Simulation summary

We ran r2SCAN+rVV10 on ScInS2 (R-3m) and found that its density is 4.17 g/cm³, its energy above competing phases is 46 meV/atom and its cohesive energy is 4.77 eV/atom.
When Ca₂AsBr (R3̄m) is calculated with r2SCAN+rVV10, the density is 3.51 g/cm³ and the cohesive energy is 4.05 eV/atom.
We ran r2SCAN+rVV10 on cubic K2SnCl6 (Fm-3m) and found that its density is 2.82 g/cm³ and its cohesive energy is 3.25 eV/atom. Experimentally, it has a density of 2.71 g/cm³ (cubic).
We ran r2SCAN+rVV10 on AgIn2S3I (Cm) and found that its density is 4.82 g/cm³, its energy above competing phases is 48 meV/atom and its cohesive energy is 3.33 eV/atom.